Relaxed structures from a DFT study of Ni on In's site at the In core of the 90° Shockley partial in InP (F-43m)

They can include metastable forms and reference structures, such as a clean host or a free molecule. Learned potentials proposed many of the starting structures, and made any amorphous part.

The defect in the dipole's cell (In287NiP288, net moment 1 μB), relaxed in r2SCAN:
576
Lattice="20.4103 -20.5032 0.021 22.9027 20.5032 -0.0398 0 0 16.707" pbc="T T T"
P 11.419 -10.666 0.023
P 21.136 -7.262 0.005
P 28.304 -7.268 0.003
In 23.546 -6.401 0.002
In 30.703 -6.431 0.025
In 8.969 -6.342 0.017
P 30.782 -3.863 0.012
P 37.698 -3.928 -0.001
P 8.884 -3.782 0.018
P 23.689 -3.839 -0.001
In 3.98 -2.974 0.004
In 18.911 -2.979 -0.005
In 26.095 -2.962 -0.009
P 3.624 -0.425 0.002
In 8.273 0.429 0.04
P 36.885 2.938 -0.009
P 22.055 2.987 -0.012
In 17.353 3.901 -0.001
In 24.474 3.863 -0.013
P 17.435 6.443 0.009
P 24.594 6.42 -0.006
P 31.883 6.36 0.039
In 19.825 7.282 -0.002
In 27.016 7.268 0
In 34.308 7.254 -0.007
P 12.648 9.789 -0.011
P 19.841 9.834 0.005
P 27.057 9.831 -0.006
In 15.041 10.623 0.033
In 22.236 10.696 -0.009
In 29.477 10.694 0.007
P 22.19 13.255 -0.015
P 29.456 13.259 -0.014
In 17.394 14.025 -0.004
In 24.595 14.11 -0.022
In 19.646 17.495 -0.034
In 31.865 3.781 0.113
P 15.008 13.174 0.089
In 14.521 0.588 0.218
In 33.186 -3.086 0.29
P 33.937 -0.613 0.903
In 12.026 0.594 1.454
P 36.012 -0.626 1.741
P 12.742 -3.695 1.908
In 12.67 -6.274 2.021
P 30.041 -0.496 2.009
In 25.364 0.444 1.992
In 40.878 0.451 2.024
P 11.42 3.041 2.013
In 6.755 3.904 2.035
In 9.074 7.265 2.015
In 23.236 17.516 2.046
P 22.882 20.066 2.015
P 17.638 -17.504 2.083
In 20.053 -16.648 2.084
P 19.921 -14.094 2.089
P 27.085 -14.056 2.065
In 15.034 -13.258 2.096
In 22.329 -13.243 2.085
P 15.035 -10.677 2.089
P 22.288 -10.685 2.088
P 29.452 -10.691 2.072
In 31.858 -9.9 2.09
In 10.216 -9.758 2.114
In 17.464 -9.817 2.094
In 24.689 -9.827 2.085
P 31.846 -7.361 2.094
P 24.72 -7.27 2.088
P 10.236 -7.172 2.102
P 17.511 -7.249 2.096
In 19.939 -6.4 2.093
In 27.119 -6.423 2.086
P 27.222 -3.863 2.079
P 5.232 -3.815 2.104
P 20.086 -3.838 2.095
In 36.518 -3.14 2.102
In 22.513 -2.968 2.082
In 29.619 -3.039 2.095
In 7.656 -2.912 2.138
In 15.268 -2.927 2.061
P 15.901 -0.445 2.125
P 22.918 -0.425 2.054
In 4.812 0.432 2.112
In 18.267 0.427 2.112
P 4.396 2.974 2.068
P 18.496 2.984 2.083
P 25.698 2.991 2.063
In 35.549 3.722 2.079
In 28.154 3.823 2.073
In 13.78 3.937 2.051
In 20.888 3.854 2.085
P 35.511 6.319 2.068
P 21.001 6.411 2.087
P 28.24 6.392 2.082
P 13.839 6.474 2.084
In 30.674 7.241 2.131
In 16.241 7.264 2.097
In 23.401 7.28 2.085
P 16.246 9.811 2.118
P 23.437 9.84 2.082
P 30.707 9.823 2.095
In 18.636 10.664 2.095
In 25.848 10.699 2.081
P 18.59 13.218 2.095
P 25.817 13.261 2.071
In 20.976 14.09 2.076
In 28.234 14.129 2.075
P 20.847 16.647 2.056
In 34.227 -6.54 2.223
P 7.261 -0.375 2.227
P 33.034 2.885 2.251
P 34.169 -4 2.411
In 32.347 0.417 2.649
P 12.312 -0.424 3.834
P 39.593 -0.429 4.05
In 28.814 0.427 4.042
In 37.106 0.431 3.99
P 13.856 -7.174 4.145
In 11.644 -2.886 4.083
P 26.423 -0.438 4.136
In 1.15 0.434 4.141
P 14.921 2.973 4.122
P 36.861 2.974 4.147
P 7.873 3.111 4.141
In 39.303 3.845 4.128
In 10.263 3.948 4.1
P 10.257 6.489 4.117
P 24.444 16.65 4.139
In 19.647 17.531 4.132
P 21.232 -17.52 4.177
In 23.631 -16.661 4.178
P 16.282 -14.097 4.18
P 23.511 -14.107 4.177
In 18.706 -13.243 4.178
In 25.905 -13.249 4.173
P 11.421 -10.678 4.193
P 18.678 -10.682 4.179
P 25.856 -10.698 4.175
In 28.254 -9.875 4.162
In 13.833 -9.758 4.169
In 21.094 -9.83 4.178
P 21.135 -7.269 4.179
P 28.249 -7.331 4.173
In 30.661 -6.592 4.187
In 16.308 -6.361 4.185
In 23.543 -6.407 4.176
In 9.032 -6.238 4.192
P 30.641 -4.068 4.167
P 37.711 -3.898 4.203
P 16.425 -3.799 4.193
P 23.677 -3.847 4.172
P 9.069 -3.634 4.195
In 3.947 -2.991 4.181
In 18.89 -2.963 4.182
In 26.083 -2.987 4.166
P 3.553 -0.447 4.153
P 19.345 -0.431 4.246
In 14.702 0.402 4.193
In 21.775 0.436 4.184
P 29.349 2.946 4.186
P 22.077 2.987 4.168
In 17.307 3.831 4.166
In 24.494 3.856 4.157
P 17.406 6.391 4.182
P 24.612 6.419 4.166
P 31.878 6.352 4.243
In 19.8 7.25 4.175
In 34.31 7.238 4.163
In 12.655 7.29 4.168
In 27.031 7.28 4.167
P 12.643 9.831 4.176
P 19.829 9.807 4.178
P 27.079 9.849 4.164
In 15.052 10.617 4.213
In 22.223 10.678 4.171
In 29.502 10.732 4.174
P 22.178 13.237 4.163
P 29.511 13.312 4.158
In 17.398 14.048 4.189
In 24.58 14.095 4.156
In 31.846 3.772 4.333
P 15.03 13.158 4.266
In 8.357 0.593 4.36
In 32.926 -3.123 4.489
P 32.248 -0.633 5.129
In 10.842 0.602 5.609
P 30.168 -0.631 5.95
P 36.132 -0.497 6.133
In 40.843 0.437 6.149
In 29.581 -3.127 6.241
P 11.43 3.043 6.161
In 13.818 3.86 6.22
In 28.117 3.852 6.248
P 13.835 6.417 6.239
In 9.063 7.288 6.213
P 25.804 13.241 6.242
In 20.977 14.097 6.248
In 28.219 14.103 6.238
P 20.841 16.657 6.225
In 23.231 17.526 6.225
P 22.879 20.079 6.197
P 17.613 -17.513 6.263
In 20.035 -16.66 6.27
P 19.911 -14.103 6.271
P 27.085 -14.066 6.275
In 22.323 -13.254 6.272
In 15.074 -13.211 6.269
P 22.282 -10.695 6.27
P 29.45 -10.67 6.259
P 15.048 -10.641 6.261
In 31.855 -9.872 6.287
In 10.216 -9.768 6.28
In 17.479 -9.806 6.267
In 24.684 -9.839 6.268
P 24.708 -7.282 6.268
P 31.846 -7.332 6.3
P 10.231 -7.183 6.277
P 17.522 -7.246 6.265
In 27.11 -6.457 6.268
In 19.948 -6.399 6.268
In 12.67 -6.299 6.263
P 27.188 -3.9 6.264
P 5.207 -3.848 6.259
P 20.091 -3.841 6.266
P 12.739 -3.718 6.267
In 22.516 -2.976 6.265
In 36.512 -3.046 6.276
In 7.619 -2.927 6.258
In 15.24 -2.912 6.303
P 6.993 -0.441 6.293
P 22.917 -0.434 6.285
In 4.631 0.421 6.282
In 18.093 0.432 6.317
In 25.331 0.457 6.257
P 4.383 2.979 6.252
P 18.475 2.976 6.26
P 25.675 3.001 6.26
In 20.88 3.838 6.254
In 35.644 3.846 6.277
In 6.754 3.888 6.253
P 20.995 6.399 6.261
P 28.227 6.412 6.264
P 35.56 6.407 6.253
In 16.229 7.247 6.271
In 23.398 7.265 6.253
In 30.66 7.264 6.307
P 16.243 9.798 6.299
P 23.433 9.826 6.256
P 30.7 9.837 6.27
In 18.636 10.65 6.267
In 25.844 10.681 6.252
P 18.597 13.203 6.267
In 34.239 -6.526 6.368
P 15.631 -0.374 6.427
P 33.222 2.942 6.43
P 34.194 -3.981 6.485
In 33.848 0.465 6.818
P 10.557 -0.451 7.952
In 29.116 0.435 8.194
In 37.37 0.406 8.169
In 10.284 3.919 8.244
P 13.879 -7.203 8.347
In 26.096 -2.964 8.346
In 11.274 -2.901 8.256
P 26.628 -0.434 8.265
P 39.759 -0.449 8.279
P 36.885 2.939 8.346
P 7.943 2.966 8.303
P 29.386 2.975 8.313
P 14.991 3.097 8.333
In 24.468 3.859 8.347
In 39.3 3.857 8.324
P 10.253 6.46 8.291
In 12.657 7.259 8.321
In 34.308 7.253 8.345
P 12.649 9.8 8.338
P 27.05 9.824 8.348
In 22.236 10.694 8.345
P 29.442 13.244 8.336
P 22.187 13.253 8.338
In 24.592 14.107 8.331
P 24.464 16.665 8.312
In 19.646 17.496 8.322
P 21.241 -17.522 8.361
In 23.643 -16.665 8.37
P 16.283 -14.086 8.361
P 23.524 -14.106 8.362
In 18.706 -13.236 8.361
In 25.914 -13.224 8.365
P 11.418 -10.667 8.374
P 18.676 -10.674 8.359
P 25.881 -10.67 8.359
In 13.838 -9.779 8.36
In 21.092 -9.823 8.357
In 28.283 -9.829 8.355
P 21.136 -7.262 8.358
P 28.305 -7.272 8.359
In 8.952 -6.369 8.367
In 16.325 -6.382 8.36
In 23.546 -6.402 8.357
In 30.703 -6.433 8.379
P 30.783 -3.865 8.364
P 37.699 -3.926 8.353
P 8.857 -3.815 8.362
P 16.461 -3.826 8.365
P 23.689 -3.84 8.353
In 3.974 -2.975 8.355
In 18.909 -2.98 8.363
P 3.588 -0.432 8.437
P 19.283 -0.439 8.394
In 1.15 0.428 8.365
In 8.191 0.389 8.363
In 21.706 0.437 8.355
P 22.047 2.984 8.354
In 17.364 3.896 8.352
P 17.436 6.441 8.359
P 24.589 6.416 8.351
P 31.883 6.359 8.392
In 19.827 7.28 8.351
In 27.011 7.262 8.355
P 19.841 9.832 8.358
In 15.044 10.631 8.386
In 29.471 10.681 8.361
P 15.009 13.18 8.442
In 17.396 14.029 8.351
In 31.865 3.78 8.466
In 33.186 -3.086 8.643
In 14.502 0.59 8.555
P 33.937 -0.613 9.254
In 11.975 0.635 9.74
P 36.011 -0.627 10.095
P 12.711 -3.652 10.33
In 25.365 0.442 10.348
P 11.423 3.083 10.328
P 17.636 -17.503 10.441
In 20.051 -16.648 10.447
P 19.919 -14.094 10.446
P 27.108 -14.104 10.437
In 22.327 -13.243 10.445
P 15.034 -10.679 10.448
P 22.289 -10.686 10.442
P 29.455 -10.698 10.438
In 31.861 -9.903 10.445
In 17.464 -9.82 10.449
In 24.69 -9.828 10.445
P 31.846 -7.363 10.449
P 24.722 -7.271 10.442
In 19.942 -6.404 10.449
In 27.121 -6.426 10.441
In 12.658 -6.248 10.406
P 27.225 -3.866 10.432
In 22.515 -2.972 10.438
In 29.621 -3.041 10.449
In 15.246 -2.914 10.432
P 30.046 -0.498 10.361
P 22.92 -0.429 10.419
In 40.867 0.451 10.391
P 4.437 2.967 10.431
P 25.696 2.989 10.42
In 35.548 3.722 10.433
In 6.82 3.844 10.401
In 20.865 3.844 10.447
In 28.153 3.822 10.428
In 13.783 3.967 10.382
P 35.509 6.32 10.422
P 20.989 6.403 10.445
P 28.238 6.39 10.436
P 13.839 6.496 10.431
In 9.083 7.258 10.398
In 16.245 7.269 10.446
In 23.391 7.275 10.441
P 23.432 9.836 10.437
P 30.706 9.819 10.449
In 18.638 10.665 10.448
In 25.844 10.697 10.435
P 18.59 13.218 10.449
P 25.815 13.26 10.423
In 20.977 14.088 10.43
In 28.233 14.127 10.426
P 20.847 16.646 10.411
In 23.237 17.513 10.402
P 22.865 20.061 10.4
In 15.031 -13.259 10.451
In 10.217 -9.764 10.467
P 17.514 -7.254 10.456
P 10.233 -7.179 10.452
P 5.233 -3.813 10.451
P 20.09 -3.844 10.455
In 36.517 -3.141 10.456
In 7.657 -2.916 10.486
In 4.876 0.426 10.505
In 18.148 0.422 10.512
P 18.465 2.974 10.453
In 30.674 7.238 10.485
P 16.248 9.815 10.47
In 34.226 -6.54 10.578
P 7.374 -0.364 10.648
P 15.734 -0.409 10.576
P 33.034 2.885 10.604
P 34.168 -4 10.765
In 32.351 0.416 11.002
P 11.773 -0.206 12.232
In 37.096 0.429 12.345
P 39.579 -0.434 12.408
In 28.821 0.426 12.393
P 21.254 -17.518 12.53
In 23.657 -16.662 12.531
P 16.279 -14.1 12.532
P 23.518 -14.109 12.531
In 25.916 -13.263 12.526
In 18.702 -13.245 12.531
P 11.42 -10.677 12.549
P 18.678 -10.685 12.531
P 25.861 -10.709 12.528
In 28.256 -9.878 12.525
In 13.83 -9.754 12.525
In 21.093 -9.832 12.531
P 21.139 -7.273 12.531
P 28.25 -7.335 12.53
P 13.855 -7.168 12.507
In 30.661 -6.595 12.543
In 16.309 -6.359 12.54
In 23.545 -6.407 12.528
In 9.022 -6.272 12.545
P 30.641 -4.07 12.522
P 16.42 -3.798 12.548
P 23.683 -3.85 12.524
P 9.029 -3.68 12.547
In 3.957 -2.996 12.534
In 18.885 -2.97 12.538
In 26.087 -2.989 12.518
In 11.525 -2.782 12.463
P 3.586 -0.451 12.519
P 26.434 -0.44 12.485
In 1.174 0.436 12.5
In 21.751 0.433 12.533
P 29.351 2.946 12.538
P 7.997 3.047 12.507
P 14.853 3 12.485
P 22.066 2.982 12.523
P 36.856 2.973 12.502
In 17.264 3.822 12.531
In 39.298 3.843 12.482
In 10.377 3.91 12.507
In 24.486 3.852 12.511
P 17.388 6.383 12.538
P 24.606 6.415 12.52
P 10.282 6.455 12.488
In 19.785 7.243 12.531
In 34.309 7.239 12.517
In 12.664 7.292 12.533
In 27.026 7.275 12.52
P 12.645 9.831 12.532
P 19.823 9.801 12.533
P 27.073 9.844 12.518
In 22.219 10.675 12.526
In 29.495 10.723 12.528
P 22.179 13.234 12.518
P 29.499 13.301 12.511
In 17.398 14.045 12.543
In 24.582 14.093 12.51
P 24.452 16.65 12.493
In 19.646 17.528 12.487
P 37.71 -3.901 12.558
P 19.314 -0.435 12.597
In 14.375 0.472 12.593
P 31.878 6.352 12.597
In 15.054 10.615 12.569
P 15.03 13.155 12.62
In 31.847 3.772 12.686
In 32.926 -3.124 12.844
In 8.685 0.58 12.763
P 32.249 -0.634 13.483
Ni 11.063 0.546 14.162
P 30.169 -0.631 14.304
P 36.127 -0.5 14.488
In 40.84 0.437 14.497
P 11.382 2.772 14.53
P 22.876 20.075 14.536
P 17.615 -17.514 14.612
In 20.037 -16.661 14.615
P 19.909 -14.104 14.621
P 27.106 -14.091 14.616
In 22.319 -13.253 14.619
In 15.073 -13.215 14.621
P 22.28 -10.694 14.621
P 29.456 -10.687 14.615
P 15.051 -10.648 14.608
In 31.856 -9.877 14.646
In 10.218 -9.765 14.638
In 17.48 -9.81 14.618
In 24.681 -9.835 14.612
P 17.527 -7.252 14.612
P 24.708 -7.28 14.619
P 10.232 -7.18 14.634
In 27.109 -6.453 14.62
In 19.952 -6.404 14.618
In 12.658 -6.262 14.606
P 27.189 -3.898 14.618
P 5.219 -3.836 14.618
P 20.098 -3.849 14.613
P 12.709 -3.672 14.59
In 29.582 -3.127 14.595
In 22.52 -2.979 14.614
In 36.51 -3.048 14.63
In 7.639 -2.941 14.619
In 15.215 -2.896 14.643
P 7.179 -0.417 14.607
P 22.929 -0.439 14.615
In 4.762 0.434 14.586
In 18.024 0.432 14.642
In 25.339 0.458 14.6
P 4.429 2.982 14.594
P 18.453 2.972 14.612
P 25.679 3.002 14.608
In 13.714 3.804 14.606
In 20.863 3.835 14.605
In 35.641 3.846 14.632
In 6.816 3.856 14.605
In 28.12 3.854 14.599
P 13.806 6.375 14.604
P 20.989 6.397 14.614
P 28.229 6.414 14.616
P 35.558 6.406 14.607
In 16.202 7.219 14.631
In 9.084 7.268 14.578
In 23.394 7.265 14.607
P 23.433 9.827 14.611
P 30.701 9.84 14.624
In 18.625 10.638 14.621
In 25.845 10.685 14.607
P 18.594 13.194 14.62
P 25.811 13.247 14.597
In 20.973 14.092 14.602
In 28.228 14.11 14.597
P 20.843 16.653 14.578
In 23.234 17.523 14.577
P 31.846 -7.336 14.656
In 34.238 -6.529 14.723
P 15.535 -0.349 14.731
In 30.661 7.266 14.661
P 16.232 9.776 14.654
P 34.193 -3.984 14.84
P 33.22 2.941 14.785
In 33.846 0.465 15.175
P 10.636 -0.31 16.234
In 29.116 0.436 16.547
In 37.368 0.405 16.52
In 11.281 -2.793 16.584
P 39.758 -0.451 16.627
P 26.627 -0.432 16.616
In 10.327 3.844 16.583
P 10.262 6.404 16.647
P 21.244 -17.523 16.7
In 23.645 -16.664 16.7
P 16.283 -14.087 16.713
P 23.523 -14.104 16.703
In 18.706 -13.236 16.712
In 25.91 -13.216 16.686
P 18.676 -10.675 16.711
P 25.879 -10.663 16.699
In 13.841 -9.782 16.701
In 21.092 -9.823 16.709
In 28.281 -9.824 16.699
P 13.884 -7.209 16.669
In 16.327 -6.381 16.699
P 16.464 -3.826 16.688
P 19.31 -0.441 16.676
In 1.175 0.428 16.677
In 21.726 0.439 16.675
P 7.943 2.985 16.698
P 29.386 2.977 16.666
P 14.983 3.101 16.691
In 39.301 3.856 16.674
In 12.649 7.246 16.685
P 24.469 16.669 16.666
